First-principles data

| Crystal | Space group | experiment | Method | Second-order elastic constant C$_{33}$ [GPa] | Second-order elastic constant C$_{44}$ [GPa] | Second-order elastic constant C$_{66}$ [GPa] |
|---|---|---|---|---|---|---|
| CaTiSiO$_5$ | C2/c, No. 15 | - | r2SCAN+rVV10 | 260 | 50.8 | 68.5 |
| rock-salt RbCl | - | C44 4.7 GPa (single crystal, 300 K) | rVV10 | 47.8 | 4.4 | 4.4 |